PET-MAD-S 1.6 (machine-learned potential) gives La4Se3O4 in Amm2 (biaxial ε∥ = -0.8%, (010) plane) an energy relative to the unstrained cell of 1.168 meV/atom and a mean in-plane stress, positive in tension of -1.123 GPa.
r2SCAN+D4 gives In3Al3NP5 in P3m1 (+1.5% uniaxial strain along [1-100]) an energy relative to the unstrained cell of 1.635 meV/atom and a uniaxial stress, positive in tension of 1.708 GPa.